{"formula": "cubic MnSe(100)/cubic GaAs(110) junction, coincidence cell 2", "xc": "r²SCAN+rVV10", "interfacial work of separation [J/m2]": 0.682, "closest atomic contact across the interface [angstrom]": 2.60, "interface dipole potential step ΔV [eV]": -0.700}
{"formula": "trigonal Si3N4(10-10) deposited on rhombohedral RbLaS2(0001)", "xc": "r²SCAN+rVV10 with HSE06 band edges", "VBM of the film relative to the substrate [eV]": 0.870, "CBM of the film relative to the substrate [eV]": 3.59}
{"formula": "cubic RbI(100)/cubic RbAu(110) junction, coincidence cell 2", "xc": "r²SCAN+rVV10", "interfacial work of separation [J/m2]": 0.247, "closest atomic contact across the interface [angstrom]": 3.45, "interface dipole potential step ΔV [eV]": 0.274}
{"formula": "P-31m Ta2N(10-10) on R-3m MgCN2(01-12)", "xc": "r²SCAN+rVV10 with HSE06 band edges", "remark": "this method failed a lab check: a barrier's change between two metals on one substrate", "Schottky barrier Φn [eV]": 2.01, "Schottky barrier Φp [eV]": 3.02}
{"formula": "hexagonal PrBr3(10-10) deposited on cubic Si(111)", "xc": "r²SCAN+rVV10 with HSE06 band edges", "remark": "4f levels left out", "VBM of the film relative to the substrate [eV]": -2.47, "CBM of the film relative to the substrate [eV]": 0.721}
{"formula": "Ga0.4375Al0.5625P/Al0.9375Ga0.0625As0.3125P0.6875 heterostructure grown on GaP(001)", "xc": "HSE06 + spin-orbit coupling", "CBM of the second layer relative to the first layer [eV]": -0.213, "VBM of the first layer relative to the second layer [eV]": -0.0496, "calculated energy gap of the first layer [eV]": 2.21, "calculated energy gap of the second layer [eV]": 1.95}
{"formula": "Ba3Y4O9", "sg": "R32", "xc": "DFT-r2SCAN", "strain ε of the best symmetry-retaining coincidence lattice with Si(111) [%]": 9.4, "lattice mismatch strain with Si(111) for the best simple match that retains symmetry [%]": 9.4, "ε_misfit on Si(111) (best simple lattice match) [%]": 9.4}
{"formula": "orthorhombic NiGe(101)/fcc Au(111) junction", "xc": "r²SCAN+rVV10", "interfacial work of separation [J/m2]": 2.46, "closest atomic contact across the interface [angstrom]": 2.51, "interfacial contact potential [eV]": -0.547}
{"formula": "single-layer MoS2 on a Sc(0001) electrode", "xc": "r²SCAN+rVV10 with HSE06 band edges", "remark": "the sheet didn't stay whole; this method failed a lab check: a barrier's change between two contacts, against spectra", "Schottky barrier Φn [eV]": 0.671, "Schottky barrier Φp [eV]": 1.41}
{"formula": "fcc Pd(111) contact on hexagonal GaS(0001)", "xc": "r²SCAN+rVV10 with HSE06 band edges", "remark": "this method failed a lab check: a barrier's change between two metals on one substrate", "Schottky barrier Φn [eV]": 0.900, "Schottky barrier Φp [eV]": 1.38}
{"formula": "P-3m1 Ta2C(0001) on Fd-3m LaPt2(111), fit 2", "xc": "r²SCAN+rVV10", "interfacial work of separation [J/m2]": 3.70, "closest atomic contact across the interface [angstrom]": 2.72, "interfacial contact potential [eV]": 1.14}
{"formula": "Fd-3m Ge(100) on I4/mcm SrS2(112)", "xc": "r²SCAN+rVV10 with HSE06 band edges", "VBM of the film relative to the substrate [eV]": 1.37, "CBM of the film relative to the substrate [eV]": -0.337}
{"formula": "4H-SiC–a-Si0.8Ti0.2O2 interface", "xc": "r²SCAN with hybrid band edges", "remark": "a learned potential made the glass; this method failed a lab check: barrier for electrons", "ΔEc (insulator relative to the semiconductor) [eV]": 1.64}
{"formula": "F-43m ZnSe(110) on P-4m2 HgCdTe2(100) [zincblende (110)]", "xc": "r²SCAN+rVV10 with HSE06 band edges", "VBM of the film relative to the substrate [eV]": -0.779, "CBM of the film relative to the substrate [eV]": 1.13}
{"formula": "orthorhombic Ir3Si4(100)/cubic RuAl(100) junction", "xc": "r²SCAN+rVV10", "interfacial work of separation [J/m2]": 6.37, "closest atomic contact across the interface [angstrom]": 2.31, "interfacial contact potential [eV]": 0.127}
{"formula": "P6/mmm ScB2(10-11) on R-3c Ga2O3(10-11), fit 3", "xc": "r²SCAN+rVV10 with HSE06 band edges", "remark": "this method failed a lab check: a barrier's change between two metals on one substrate", "Schottky barrier Φn [eV]": -0.0491, "Schottky barrier Φp [eV]": 4.68}
{"formula": "cation-ordered rock-salt Li3NbO4(100)/cubic CoAl2O4(100) junction", "xc": "r²SCAN+rVV10", "interfacial work of separation [J/m2]": 1.16, "closest atomic contact across the interface [angstrom]": 1.79, "interface dipole potential step ΔV [eV]": -0.291}
{"formula": "vacancy-ordered double perovskite Cs2ZrCl6(111) deposited on hexagonal ZnS(10-10) [4H polytype]", "xc": "r²SCAN+rVV10 with HSE06 band edges", "VBM of the film relative to the substrate [eV]": -2.44, "CBM of the film relative to the substrate [eV]": -0.958}
{"formula": "tetragonal FePt(101)/rhombohedral GaF3(01-12) junction", "xc": "r²SCAN+rVV10", "closest atomic contact across the interface [angstrom]": 2.04, "interface dipole potential step ΔV [eV]": -2.95}
{"formula": "P21/m TiS3(001) on Fm-3m CaF2(111), fit 2", "xc": "r²SCAN+rVV10 with HSE06 band edges", "VBM of the film relative to the substrate [eV]": 3.91, "CBM of the film relative to the substrate [eV]": -4.49}
{"formula": "cubic Cu3NbSe4(110) deposited on monoclinic La2Si2O7(011)", "xc": "r²SCAN+rVV10 with HSE06 band edges", "VBM of the film relative to the substrate [eV]": 1.30, "CBM of the film relative to the substrate [eV]": -3.50}
{"formula": "LiSr2Ni16", "sg": "R3m", "xc": "DFT-r2SCAN", "crystal density [g/cm³]": 7.61, "decomposition energy ΔEd (compound minus competing phases) [meV atom⁻¹]": 25, "cohesive energy [eV per atom]": 4.18, "density of states at the Fermi level [per eV per atom]": 0.90}
{"formula": "ZrSiO4", "sg": "I41/amd", "xc": "DFT-r2SCAN", "B0 [GPa]": 226, "measured": "bulk modulus = 227.98 GPa (zircon, single crystal, 298 K, adiabatic, Hill average from single-crystal elastic constants, ultrasonic pulse)"}
{"formula": "P42/mnm CoF2(100) on Pnma LaGaO3(100)", "xc": "r²SCAN+rVV10", "interfacial work of separation [J/m2]": 1.90, "closest atomic contact across the interface [angstrom]": 1.90, "interface dipole potential step ΔV [eV]": 1.07}
{"formula": "Re(0001)/Sr-ended SrHfO3(101)", "xc": "r²SCAN+rVV10", "interlayer distance at the interface [angstrom]": 2.63}
{"formula": "P-31m PbSb2O6(11-20) on P-6m2 InSe(0001)", "xc": "r²SCAN+rVV10", "interfacial work of separation [J/m2]": 0.258, "closest atomic contact across the interface [angstrom]": 2.96, "interface dipole potential step ΔV [eV]": 0.226}
{"formula": "Sr(001) on CaF2(111) (fluorite structure)", "xc": "r²SCAN+rVV10", "interlayer distance at the interface [angstrom]": 2.41}
{"formula": "cubic CsCl(100)/cubic Si(100) junction", "xc": "r²SCAN+rVV10", "interfacial work of separation [J/m2]": 0.553, "closest atomic contact across the interface [angstrom]": 2.21, "interface dipole potential step ΔV [eV]": -0.641}
{"formula": "cubic CaO(100)/tetragonal AlInP2(100) [zincblende (110)] junction", "xc": "r²SCAN+rVV10", "interfacial work of separation [J/m2]": 0.760, "closest atomic contact across the interface [angstrom]": 1.83, "interface dipole potential step ΔV [eV]": -2.90}
{"formula": "monoclinic As2Te3(100)/cubic ZnS(110) junction, coincidence cell 2", "xc": "r²SCAN+rVV10", "interfacial work of separation [J/m2]": 0.239, "closest atomic contact across the interface [angstrom]": 2.84, "interface dipole potential step ΔV [eV]": -0.573}
{"formula": "P4/nmm SnO(001) on Pm-3m Rb3AuO(100)", "xc": "r²SCAN+rVV10 with HSE06 band edges", "VBM of the film relative to the substrate [eV]": 1.16, "CBM of the film relative to the substrate [eV]": 0.428}
{"formula": "V3GaC2", "sg": "P63/mmc", "xc": "DFT-r2SCAN", "crystal density [g/cm³]": 6.31, "decomposition energy ΔEd (compound minus competing phases) [meV atom⁻¹]": -4, "cohesive energy [eV per atom]": 5.95, "density of states at the Fermi level [per eV per atom]": 0.57}